First-principles data

crystal, system, method, remark, energy at the top of the minimum-energy path relative to the unreacted neutral dangling bond and isolated H₂O [eV]
a Si dangling bond (backed by three O) near the interface of SiO2 on Si0.75Ge0.25(110) strained to Si, "4.3 Å into the amorphous SiO2 from interface 2, total charge 0, reaction: Si• + H2O → Si-OH + H", DFT-HSE06, one path at one site in one model; an end point may not be fully relaxed; r2SCAN's zero-point terms may not suit the hybrids; not checked against measurements, 0.33
"threefold-coordinated Si with back bonds to one Ge, one O and one Si near the interface of HfO₂/SiO₂ on Si-strained Si₀.₇₅Ge₀.₂₅(001)", "0.6 Å into the Si0.75Ge0.25 from interface 1, the upper (001) face of Si0.75Ge0.25 against SiO2, total charge 0, reaction: Si• + H2O → Si-OH + H", r2SCAN+rVV10, "one path at one site in one model; the released atom ends up bonded, not free; an end point may not be fully relaxed; not checked against measurements", 0.03